Calculations on the reaction Si3H8(g) → SiH(SiH3)2* + H* (dissociative adsorption) at the two atoms of one dimer (bare Si and bare Si) on silicon (001)-2x1 passivated with chlorine except at the sites involved (periodic cell with a 2.36 nm² cross section) with transition-state theory on r2SCAN+rVV10 (remark: this method missed its lab check on barriers) yield a base-10 logarithm of the forward reaction rate constant (s⁻¹) from the adsorbed complex at 800 °C of 11.9 and a base-10 logarithm of the forward reaction rate constant (s⁻¹) from the adsorbed complex at 1000 °C of 12.0.
Calculations on the reaction O-AlMe(OiPr)* + H2O + H2O → O-Al(OH)(OiPr)* + CH4 + H2O (co-reactant's ligand exchange; following O-H* + AlMe2(OiPr) → O-AlMe(OiPr)* + CH4; the grafted Al is bonded to one O and one OH of the surface) on silanol-terminated SiO2(101) in the α-cristobalite structure, α_OH = 4.9 OH/nm² (single silanols only) (1.63 nm² slab cell) with transition-state theory on RPBE//r2SCAN+rVV10 (remark: r2SCAN+rVV10 missed its lab check on barriers) yield a log10 of the surface reaction rate constant in s⁻¹, starting from the adsorbed state, at 100 °C of -2.2, a log10 of the surface reaction rate constant in s⁻¹, starting from the adsorbed state, at 200 °C of 0.9, a log10 of the surface reaction rate constant in s⁻¹, starting from the adsorbed state, at 300 °C of 2.8 and a log10 of the surface reaction rate constant in s⁻¹, starting from the adsorbed state, at 400 °C of 4.2.
Calculations on the reaction Ge (second layer) + Si (top layer) → Ge (top layer) + Si (second layer) (direct exchange between the top two layers; the two bonded atoms swap places directly, with no adatom or vacancy to help) on hydrogen-passivated silicon (001) 2×1 surface at +3.0% strain parallel to the surface (2.51 nm² slab cell) with transition-state theory on rev-vdW-DF2//r2SCAN+rVV10 (remark: not checked against measurements) yield a log10 k (k in s⁻¹) at 400 °C of -9.4, a log10 k (k in s⁻¹) at 600 °C of -4.0, a log10 k (k in s⁻¹) at 800 °C of -0.6 and a log10 k (k in s⁻¹) at 1000 °C of 1.8.